First-principles data

With harmonic transition-state theory on optB88-vdW//rev-vdW-DF2, we obtain for the elementary step HCOOH* → COOH* + H* on Rh(111) precovered with 1.3 cyclopentadienyl groups per nm² (surface cell area 1.57 nm²) (remark: the same calculation in rev-vdW-DF2 missed its lab check on clean surfaces' barriers; any barrier to entering the layer is left out) a log10 of the reaction probability per collision from the gas (300 °C, if the layer doesn't block it) of -0.6.